Calculated properties

GaRu3Ti2 [P-3m1], (10-10) face, t_film = 7.4 Å / DFT-PBEsol / computed band gap Eg 0.00 eV
Ru3WTi4 [P4/mmm], (110) face, t_film = 4.3 Å / r²SCAN+rVV10 / surface formation energy 2.84 J/m^2
FeNb8 [Fmmm], (001) face, t_film = 20.5 Å / HSEsol (remark: doubtful: it includes the strain energy of another functional's geometry) / surface formation energy 2.60 J/m^2
In3Sr2 [Fdd2] / DFT-PBEsol / Debye temperature ΘD from the average sound velocity 205.2 K
Pb2Ag5O6 [P-31m], bismuth substituting for silver (3-fold site), substitution level 1/10 / DFT-HSE06 (remark: doubtful: it includes the strain energy of another functional's geometry) / energy of substitution -0.33 eV
InPtSr [P2_13], (001) face, t_film = 3.5 Å / DFT-r2SCAN / surface formation energy 0.81 J/m^2
Al3AsSb2 [P63mc], (10-10) surface, 3.7 Å film / DFT-HSE06 / ionization energy 5.59 eV
Pt4Hf3Si4 [C2/m] / DFT-r2SCAN / unit-cell parameter a 7.863 angstrom / lattice constant b 12.99 angstrom / c-axis length 4.002 angstrom
Hf2CoAu [P21/m] / DFT-r2SCAN / electronic density of states near the Fermi level (within about 0.4 eV) 0.575 states/eV per atom
Ag3BaSb2 [C2/m], (100) face, t_film = 7.9 Å / DFT (LDA) / WF 3.44 eV
GaCr8Ta3 [P3m1], molybdenum substituting for chromium (site 2 of 4), substitution level 1/24 / WC (remark: doubtful: it includes the strain energy of another functional's geometry) / energy of substitution 0.37 eV
Mg2Sc2Pt3 [R-3m] / DFT-r2SCAN / volume per atom 18.5 Å3/atom
MoWSTe3 [Cm], vanadium substituting for tungsten, substitution level 1/4 / rVV10 (remark: doubtful: it relaxed to a cell whose proportions differ from the given one's by over 8%) / total spin magnetic moment of the cell 0.544 μB / maximum spin magnetic moment on a single atom 0.221 μB
InB3N4 [P3m1] / DFT-PBEsol / electronic density of states near the Fermi level (within about 0.2 eV) 0.144 states/eV per atom / G_Hill 151.4 GPa / Young's modulus (Voigt–Reuss–Hill average) 381.0 GPa / C11 435.4 GPa / C12 102.5 GPa / C13 185.0 GPa
HfAg2Cl6 [P-31m], freestanding sheet, 3-layer / r²SCAN+D3(BJ) / cleavage energy 0.20 J/m^2
SnSi11 [P31m], neutral vacancy on the silicon sublattice (site 2 of 5), Sn-rich limit, 36-atom supercell / DFT (LDA) (remark: doubtful: it includes the strain energy of another functional's geometry) / formation energy 2.79 eV
MoTiW2S8 [Pmm2] / rev-vdW-DF2 / electronic density of states near the Fermi level (within about 0.4 eV) 0.286 states/eV per atom
GaRh2V [P4/mmm], (110) face, t_film = 5.9 Å / DFT-HSE06 / computed band gap Eg 0.00 eV
Al4Ni2PtRu [P4/mmm], silver substituting for platinum, substitution level 1/4 / DFT-r2SCAN / unit-cell parameter a 4.169 angstrom / c-axis length 5.886 angstrom / average distance from the dopant site to its 8 nearest neighbors 2.634 angstrom / relative variation of the volume per atom 0.675 %
As2Se3 [C2/m], tungsten substituting for arsenic (3-fold site), substitution level 1/12 / SOGGA (remark: doubtful: it includes the strain energy of another functional's geometry) / energy of substitution 1.75 eV
Ta3WRu2, (101) film, about 9 Å thick ({310} on the underlying cubic axes), with Pt for the outermost Ru / DFT-HSE06 / computed band gap Eg 0.00 eV
RuZr4N2 [Cmcm], titanium substituting for zirconium (next to 2 N and 2 Ru), substitution level 1/16 / DFT-r2SCAN / electronic density of states near the Fermi level (within about 0.4 eV) 0.454 states/eV per atom
RhNb [Pmma], silver substituting for niobium (site 1 of 2), substitution level 1/12 / DFT-HSE06 / electronic density of states near the Fermi level (within about 0.4 eV) 0.649 states/eV per atom
Ga2Ba3Si4 [C2/m], (001) face, t_film = 8.8 Å / DFT-r2SCAN / electronic density of states near the Fermi level (within about 0.2 eV) 0.254 states/eV per atom